Computed values

- trigonal Co2AlSi2 (P-3m1), (0001)-oriented surface, no spin: DFT-r2SCAN work function 5.07 eV
- trigonal InSbSeS2 (P3m1): HSE06+D3 scattering efficiency of the strongest Raman line above 50 cm⁻¹ in HSE06 9290.3 10⁻⁹ per cm and steradian, scattering efficiency of all the Raman lines above 50 cm⁻¹, longitudinal ones aside, in HSE06 40583.2 10⁻⁹ per cm and steradian, share of the strongest Raman line in the spectrum's area, in HSE06 23 %, highest vibration at Γ, without the longitudinal shift, in HSE06 297 cm⁻¹